Computed values

When a Br atom (bonded to Ti) of intact adsorbed TiBr4 on Ru(0001)-p(2×2)-O (θ = 1/4, hcp sites) (θ = 0.99 nm⁻²) is calculated with r2SCAN ΔSCF on r2SCAN+rVV10 geometries (remark: its lab check passed, but had no case like this; partly dissociated, with a bond stretched by over 18%; at best metastable, as a reacted form is lower; a bond of the surface opens), the core-level Br 3d5/2 binding energy (from the Fermi level, calibrated to one measured line) is 68.28 eV.

When a Br atom (bonded to 3 Cu of the surface; one of 2 alike) of reacted GaBr3 (split into BrGa (on Cu) and 2 × Br (on Cu)) on bare Cu(111) (coverage 1.14 per nm²) is calculated with PBEsol ΔSCF on r2SCAN+rVV10 geometries (remark: its lab check passed, but had no case like this; other products may be lower), the core-level Br 3d5/2 binding energy (from the Fermi level, calibrated to one measured line) is 68.75 eV.

When a Br atom (in Br3Ti; bonded to Ti; one of 2 alike) of the adsorbed product of the step O-H* + TiBr4 → O-TiBr3* + HBr on OH-terminated anatase TiO2(001) (4.7 terminal OH nm⁻²) (θ = 0.78 nm⁻²) is calculated with HSE06 ΔSCF on r2SCAN+rVV10 geometries (remark: its lab check passed, but had no case like this; the real surface's full reconstruction is left out; the product may have lower forms), the core-level Br 3d5/2 binding energy (from the vacuum level of the adsorbate-free surface, calibrated to one measured line) is 74.05 eV.